uncovered (0001) face of cobalt, surface Co atom (bonded to 9 Co, and to C of the adsorbate; level with the adsorbate-free surface's top heavy atom; one of 3 alike) beside the adsorbed product of the step AlMe3 → AlMe2* + Me*, areal coverage of 1.19 per square nanometer | PBEsol ΔSCF on r2SCAN+rVV10 geometries (remark: its lab check passed, but had no case like this; the product may have lower forms; about the mean of a spin-split line) | Co 2p3/2 CLS relative to the substrate component -0.16 eV